First-principles data

When an O atom (bonded to 2 In and 1 Ga; to 1 In, 1 Ga and 1 Zn without the defect; 3.06 Å from the defect) at an O vacancy holding two H (charge +2; as one H on metal and a hydroxyl; the missing O was bonded to 2 In and 1 Zn; nearest metals In at 2.1 Å, Zn at 2.1 Å, In at 2.2 Å, Ga at 2.9 Å and Zn at 3.4 Å) in a-InGaZnO₄ model prepared by cooling at 3 K/ps is calculated with DFT-r2SCAN (remark: not checked against measurements; a learned potential made the glass; without the cell's charged background, about 0.2 eV higher per unit of positive charge; with the core hole its sign may differ), the O 1s XPS binding energy shift (initial-state approximation) referenced to the mean of all O sites in the defect-free film is 0.28 eV and the initial-state chemical shift of the O 1s XPS binding energy from the same atom's defect-free value is 0.38 eV.